{"compound": "cubic Fe", "space_group": "#229", "system": "C hopping between interstitial positions, ferromagnetic, highest transition state on the 3D diffusion path, C with 4 Fe neighbors", "method": "RPBE", "nearest C–Fe separation [Å]": 1.83, "C offset from the nearest ideal Fe position [Å]": 1.60, "C jump distance [Å]": 1.43}